crystal, system, theory, remark, result
bare GaN(10-10) surface, "ordered monolayer of the phosphonic acid C12H11O3P (R-PO(OH)2 → RPO3H* + H*, R = biphenyl-4-yl, H* on a surface anion), coverage 3.04 molecules nm⁻², 1 per surface cell", BEEF-vdW on rev-vdW-DF2 geometries, "this kind of calculation missed its lab check; such changes were mostly too negative; protons moved, so the layer isn't quite the equation's product", "change in work function on coating (the step in the vacuum level, with no band bending) 0.93 eV"
bare rutile TiO2(110), "ordered monolayer of the phosphonic acid C11H26NO3P (R-PO(OH)2 → RPO3H* + H*, R = 11-aminoundecyl, H* on a surface anion), coverage 5.23 molecules nm⁻², 2 per surface cell", r²SCAN+rVV10 on rev-vdW-DF2 geometries, "this kind of calculation missed its lab check; sensitive to the slab's thickness; such changes were mostly too negative; not every molecule is bonded to the surface; protons moved, so the layer isn't quite the equation's product", "change in work function on coating (the step in the vacuum level, with no band bending) -1.18 eV"
pristine (010) surface of β-Ga2O3, "ordered monolayer of the sulfonic acid C12H26O3S (R-SO3H → RSO3* + H*, R = dodecyl, H* on a surface anion), coverage 4.37 molecules nm⁻², 3 per surface cell", BEEF-vdW on rev-vdW-DF2 geometries, this kind of calculation missed its lab check; such changes were mostly too negative, "change in work function on coating (the step in the vacuum level, with no band bending) -1.17 eV"
clean tantalum (110) surface, "ordered monolayer of the alcohol C8H18O (R-OH → RO* + ½ H2, R = octyl), coverage 3.72 molecules nm⁻², 2 per surface cell", optB88-vdW on rev-vdW-DF2 geometries, this kind of calculation missed its lab check; such changes were mostly too negative; noisy by about 0.05 eV, change in work function on coating -2.02 eV
uncoated hexagonal La2O3 (0001), "ordered monolayer of the carboxylic acid C9H18O2 (R-COOH → RCOO* + H*, R = octyl, H* on a surface anion), coverage 4.99 molecules nm⁻², 2 per surface cell", BEEF-vdW on rev-vdW-DF2 geometries, this kind of calculation missed its lab check; such changes were mostly too negative; includes a rearrangement of the surface, "change in work function on coating (the step in the vacuum level, with no band bending) -0.40 eV"
adsorbate-free wurtzite-structure ZnO(10-10), "ordered monolayer of the alcohol C18H38O (R-OH → RO* + H*, R = octadecyl, H* on a surface anion), coverage 3.98 molecules nm⁻², 2 per surface cell", BEEF-vdW on rev-vdW-DF2 geometries, "this kind of calculation missed its lab check; such changes were mostly too negative; protons moved, so the layer isn't quite the equation's product", "change in work function on coating (the step in the vacuum level, with no band bending) -0.84 eV"
clean silver (111) surface, "ordered monolayer of the carboxylic acid C7H6O2 (R-COOH → RCOO* + ½ H2, R = phenyl), coverage 3.97 molecules nm⁻², 2 per surface cell", r²SCAN+rVV10 on rev-vdW-DF2 geometries, this kind of calculation missed its lab check; such changes were mostly too negative, change in work function on coating -0.50 eV
"bare tetragonal SrTiO3(001), SrO-ended", "ordered monolayer of the alcohol C18H38O (R-OH → RO* + H*, R = octadecyl, H* on a surface anion), 3.3 molecules per nm², 1 per cell", optB88-vdW on rev-vdW-DF2 geometries, this kind of calculation missed its lab check; such changes were mostly too negative, "change in work function on coating (the step in the vacuum level, with no band bending) 1.20 eV"
"4H-SiC(0001), with one OH on each top Si atom", "ordered monolayer of the aminosilane C8H21NSi (O-H* + R-SiMe2(NMe2) → O-SiMe2R* + HNMe2, R = butyl), 2.04 molecules per nm², 1 per cell", r²SCAN+rVV10 on rev-vdW-DF2 geometries, "this kind of calculation missed its lab check; on the hexagonally stacked one of this polytype's two terraces; such changes were mostly too negative; the uncoated slab has two close forms, which differ in work function", "change in work function on coating (the step in the vacuum level, with no band bending) 0.06 eV"
bare ZrN(100) surface, "ordered monolayer of the phosphonic acid C6H7O3P (R-PO(OH)2 → RPO3H* + ½ H2, R = phenyl), coverage 3.18 molecules nm⁻², 1 per surface cell", r²SCAN+rVV10 on rev-vdW-DF2 geometries, this kind of calculation missed its lab check; such changes were mostly too negative, change in work function on coating 0.13 eV
bare AlN(10-10) surface, "ordered monolayer of the carboxylic acid C12H24O3 (R-COOH → RCOO* + H*, R = 11-hydroxyundecyl, H* on a surface anion), coverage 4.32 molecules nm⁻², 2 per surface cell", rev-vdW-DF2, this kind of calculation missed its lab check; such changes were mostly too negative, "change in work function on coating (the step in the vacuum level, with no band bending) -0.47 eV"
bare NiAl(110) surface, "ordered monolayer of the thiol C12H10S (R-SH → RS* + ½ H2, R = biphenyl-4-yl), coverage 4.33 molecules nm⁻², 2 per surface cell", optB88-vdW on rev-vdW-DF2 geometries, this kind of calculation missed its lab check; such changes were mostly too negative; noisy by about 0.05 eV, change in work function on coating -1.38 eV
bare RuO2(110) surface, "ordered monolayer of C6H6O (R-OH → RO* + H*, R = phenyl, H* on a surface anion), coverage 2.55 molecules nm⁻², 1 per surface cell", BEEF-vdW on rev-vdW-DF2 geometries, "this kind of calculation missed its lab check; r2SCAN+rVV10's magnetism here may be an artefact; such changes were mostly too negative; without spin, though the layer may be magnetic", change in work function on coating -0.71 eV
clean tungsten (110) surface, "ordered monolayer of the phosphonic acid C7H9O3P (R-PO(OH)2 → RPO3H* + ½ H2, R = benzyl), coverage 4.72 molecules nm⁻², 2 per surface cell", rev-vdW-DF2, this kind of calculation missed its lab check; such changes were mostly too negative, change in work function on coating -2.62 eV
bare TiN(100) surface, "ordered monolayer of the thiol C11H25NS (R-SH → RS* + ½ H2, R = 11-aminoundecyl), coverage 4.48 molecules nm⁻², 2 per surface cell", rev-vdW-DF2, this kind of calculation missed its lab check; such changes were mostly too negative, change in work function on coating 1.12 eV
clean rhodium (111) surface, "ordered monolayer of the amine C18H39N (R-NH2 → RNH2*, R = octadecyl), coverage 4.02 molecules nm⁻², 1 per surface cell", optB88-vdW on rev-vdW-DF2 geometries, this kind of calculation missed its lab check; such changes were mostly too negative; noisy by about 0.05 eV, change in work function on coating -2.87 eV